Computed values

According to r2SCAN molecular dynamics, the recoil ejection of CH3 from the surface of amorphous SiO2 with 4.1 Si-CH3 per nm² (T = 0 K, supercell area 1.45 nm², one trajectory following a 4.993 eV outward normal recoil of the whole CH3 species, with its C atom 0.82 Å deeper than the topmost atom and 1 C–Si bond to the surface) (remark: a learned potential made the glass) has a kinetic energy of the CH3 along the normal (at 6.85 fs) of 3.79 eV, a kinetic energy of the CH3 along the normal (at 14.71 fs) of 2.18 eV, a kinetic energy of the CH3 along the normal (at 26.71 fs) of 0.96 eV and a kinetic energy of the CH3 along the normal (at 43.21 fs) of 0.50 eV.